DFT results

| Crystal | Case | Functional | Remark | Adsorption energy relative to that on the clean surface (positive = destabilized) [eV] |
|---|---|---|---|---|
| CH3OH adsorbed on Ru(0001) precovered with 1.3 PhEt per nm² | 1.59 nm² cell, PhEt: ethylbenzene | RPBE//rev-vdW-DF2 | the same calculation in rev-vdW-DF2 missed its lab check on clean surfaces; the clean surface's cell may differ in width | 0.15 |
| MoO$_2$I adsorbed on the Mo(110) surface precovered with 10.7 × 10^14 O atoms/cm² | periodic surface cell of 1.12 square nanometres | r2SCAN+rVV10//rev-vdW-DF2 | the same calculation in rev-vdW-DF2 missed its lab check on clean surfaces; the layer rearranges into a higher form than its reference, and a lower one may exist; a bond is so stretched that an adsorbate may be little more than its pieces; an adsorbed state may be short-lived; the layer has a lower arrangement that the search missed | 2.13 |